Calculated properties

HSE06+D3 gives F48SSe7 (R-3) a D_calc of 3.05 g/cm³ and an energy relative to the most stable decomposition products of 0 meV/atom.

DFT-r2SCAN predicts that NiPm2 (C2/m) has a D_calc of 7.42 g/cm³, an energy relative to the most stable decomposition products of 7 meV/atom and an electronic DOS g(EF) of 0.85 per eV per atom.

DFT-r2SCAN predicts that Al3IrNb2 (P63/mmc) has a D_calc of 8.22 g/cm³, an energy relative to the most stable decomposition products of -38 meV/atom, a cohesion energy of 5.83 eV per atom and an electronic DOS g(EF) of 0.52 per eV per atom.

DFT-r2SCAN predicts that Zr4FeZn3 (P4/mmm) has a D_calc of 7.14 g/cm³, an energy relative to the most stable decomposition products of 25 meV/atom, a cohesion energy of 4.23 eV per atom and an electronic DOS g(EF) of 0.49 per eV per atom.

DFT-r2SCAN predicts that ScNbO4 (C2/c) has a D_calc of 5.09 g/cm³, an energy relative to the most stable decomposition products of 29 meV/atom and a cohesion energy of 6.97 eV per atom.

In experiments on ThN (Fm-3m), the density is 11.9 g/cm³ and the cohesive energy is 1426 kJ/mol (heats of formation). DFT-r2SCAN predicts that NaCl-type thorium mononitride has a D_calc of 11.83 g/cm³, a cohesion energy of 7.09 eV per atom and an electronic DOS g(EF) of 0.51 per eV per atom.

DFT-r2SCAN predicts that Fe5Co6Ge (Immm) has a D_calc of 8.46 g/cm³, an energy relative to the most stable decomposition products of 5 meV/atom, a cohesion energy of 4.84 eV per atom and an electronic DOS g(EF) of 0.26 per eV per atom.

DFT-r2SCAN predicts that Ag2GeHgS2Te2 (P1) has a D_calc of 6.13 g/cm³, an energy relative to the most stable decomposition products of 46 meV/atom and a cohesion energy of 2.76 eV per atom.